Computed values

SnGe4S3Te2(11-20) [#160], 8.1 Å thick by GGA-PBEsol → mean distance to the nearest neighbour 2.530 Å, distance between the film's outermost nuclei 6.398 Å, shortest distance between two atoms 2.408 Å
Y3Rh2Sn(1 0 1) [#123], 9.7 Å thick by r²SCAN → mean distance to the nearest neighbour 2.859 Å, distance between the film's outermost nuclei 8.084 Å, shortest distance between two atoms 2.696 Å
Sc6IrCo5(0 1 0) [#65], 6.6 Å thick by r²SCAN → mean distance to the nearest neighbour 2.680 Å, distance between the film's outermost nuclei 4.471 Å, shortest distance between two atoms 2.620 Å
BaMg2 [P63/mmc], (10-10) surface, 11.3 Å film by r²SCAN → mean distance to the nearest neighbour 3.314 Å, distance between the film's outermost nuclei 9.701 Å, shortest distance between two atoms 3.054 Å
La2Pt6Zn(0001) [#164], 18.2 Å thick by r²SCAN → mean distance to the nearest neighbour 2.649 Å, distance between the film's outermost nuclei 16.07 Å, shortest distance between two atoms 2.537 Å
La2GeI2 [#166], atomically thin sheet, 1-layer by rev-vdW-DF2 → mean distance to the nearest neighbour 3.161 Å, height between the outermost atoms 7.479 Å, lattice constant a 4.454 Å
Ba3Si2As4(0 0 1) [#15], 12.9 Å thick by HSE06 → mean distance to the nearest neighbour 2.654 Å, distance between the film's outermost nuclei 9.987 Å, shortest distance between two atoms 2.277 Å
BaAgSi(0 0 1) [#198], 10.2 Å thick by r²SCAN → mean distance to the nearest neighbour 2.744 Å, distance between the film's outermost nuclei 8.995 Å, shortest distance between two atoms 2.404 Å
BaZrP2 [R-3m], (11-20) surface, 3.9 Å film by r²SCAN → mean distance to the nearest neighbour 2.684 Å, distance between the film's outermost nuclei 2.539 Å, shortest distance between two atoms 2.517 Å
VRh [P4/mmm], (110) surface, 9.5 Å film by r²SCAN → mean distance to the nearest neighbour 2.557 Å, distance between the film's outermost nuclei 7.663 Å, shortest distance between two atoms 2.485 Å
PbSeO4(0 0 1) [#14], 3.5 Å thick by HSE06 → mean distance to the nearest neighbour 1.764 Å, distance between the film's outermost nuclei 3.013 Å, shortest distance between two atoms 1.636 Å
CdGeN2, (010) film, about 14 Å thick (on the ordered crystal's own axes), with Mg for the outermost Cd by GGA-PBEsol → mean distance to the nearest neighbour 1.920 Å, height between the outermost atoms 12.44 Å, distance from a replaced site to the nearest atom of the rest of the film 2.015 Å
HgZn2S2Se(11-20) [#156], 9.9 Å thick by HSE06 → mean distance to the nearest neighbour 2.363 Å, distance between the film's outermost nuclei 8.692 Å, shortest distance between two atoms 2.281 Å
CrAl(0 1 0) [#62], 8.3 Å thick by GGA-PBEsol (remark: doubtful) → mean distance to the nearest neighbour 2.433 Å, distance between the film's outermost nuclei 6.773 Å, shortest distance between two atoms 2.324 Å
Ni5O8(1 0 0) [#12], 4.5 Å thick by HSE06 (remark: not the ground state) → mean distance to the nearest neighbour 1.832 Å, distance between the film's outermost nuclei 3.108 Å, shortest distance between two atoms 1.825 Å
MgTiIrPt(1 0 0) [#119], 8.3 Å thick by r²SCAN → mean distance to the nearest neighbour 2.634 Å, distance between the film's outermost nuclei 7.104 Å, shortest distance between two atoms 2.548 Å
KICl2(11-20) [#194], 12.5 Å thick by r²SCAN → mean distance to the nearest neighbour 2.706 Å, distance between the film's outermost nuclei 9.945 Å, shortest distance between two atoms 2.567 Å
TaAlB(0 0 1) [#63], 7.7 Å thick by r²SCAN → mean distance to the nearest neighbour 2.201 Å, distance between the film's outermost nuclei 6.304 Å, shortest distance between two atoms 1.748 Å
RuRh2(0 0 1) [#139], 22.7 Å thick by r²SCAN → mean distance to the nearest neighbour 2.637 Å, distance between the film's outermost nuclei 20.69 Å, shortest distance between two atoms 2.605 Å
Ti2Pd2In [P4/mbm], (100) surface, 7.4 Å film by r²SCAN → mean distance to the nearest neighbour 2.637 Å, distance between the film's outermost nuclei 5.593 Å, shortest distance between two atoms 2.538 Å
YNbSi(0 0 1) [#129], 15.4 Å thick by r²SCAN → mean distance to the nearest neighbour 2.800 Å, distance between the film's outermost nuclei 13.05 Å, shortest distance between two atoms 2.710 Å
LaNi2GeSb(1 1 0) [#129], 4.3 Å thick by r²SCAN → mean distance to the nearest neighbour 2.490 Å, distance between the film's outermost nuclei 2.872 Å, shortest distance between two atoms 2.381 Å
ScAuAg, thin (110)-oriented layer, thickness ~7 Å, Cd replacing the outermost Ag atoms by GGA-PBEsol → mean distance to the nearest neighbour 2.831 Å, height between the outermost atoms 5.354 Å, distance from a replaced site to the nearest atom of the rest of the film 2.865 Å
orthorhombic BaVS3(0 1 0), 22.8 Å thick by GGA-PBEsol → mean distance to the nearest neighbour 2.438 Å, distance between the film's outermost nuclei 21.03 Å, shortest distance between two atoms 2.184 Å